First-principles data

Within DFT-PBE, a sheet of PtSSe (P21/m) (1 layer) is found to have an ionization potential of 5.7 eV.
ordered HgSe0.75S0.25 (P-43m) was studied in PET-MAD-S 1.6 (machine-learned potential), where its volume equals 29 Å³/atom.
A neutral O vacancy (4-fold site) in monoclinic hafnium oxide (24 atoms per supercell) was studied in DFT (r2SCAN), where its calculated widest gap near the Fermi level equals 2.324 eV and its calculated gap between filled and empty levels equals 1.723 eV. As measured, undoped HfO2 (monoclinic, P21/c) has a band gap of 5.8 eV.
a (001)-oriented beta-cobalt surface (t_film = 3.5 Å) was studied in revPBE (remark: doubtful: it includes the strain energy of another functional's geometry), where its surface energy equals 2.7 J/m2. In the lab, Co (Fm-3m) shows a mean surface energy of 2.282 J/m² (high temperature, near melting point).
Within PET-OMat-S (machine-learned potential), ordered PtIn1.5Al0.5 (Cmmm) (remark: without LO-TO splitting) is found to have a highest zone-center phonon of 252 cm-1.
Within DFT-PBEsol, tantalum nitride (P-62m) is found to have a density of states within about 0.4 eV of the Fermi level of 0.114 states/eV per atom.
Within rVV10, a sheet of SnGeSSe (Pm) (4 layers) is found to have a cleavage energy of 0.5 J/m2.
Within SevenNet-0 (machine-learned potential), Mg2ZnO3 (Immm) is found to have a volume of 10 Å³/atom.
a (100)-oriented Zr3Ta2C5 surface (R-3m) (t_film = 5.6 Å) was studied in DFT (r2SCAN), where its density of states within about 0.2 eV of the Fermi level equals 0.803 states/eV per atom.
a (11-20)-oriented InGaAsSb surface (P3m1) (t_film = 10.7 Å) was studied in PET-OMAD-S+D3(BJ) (machine-learned potential), where its surface energy equals 0.7 J/m2.
Within DFT-PBEsol, cadmium selenide (P63/mmc) (remark: doubtful) is found to have a density of states within about 0.4 eV of the Fermi level of 0.062 states/eV per atom.
A neutral O vacancy (4-fold site) in Al3InO6 (R3) (40-atom cell) was studied in PBE0@PBE, where its calculated widest gap near the Fermi level equals 4.513 eV and its calculated gap between filled and empty levels equals 4.513 eV.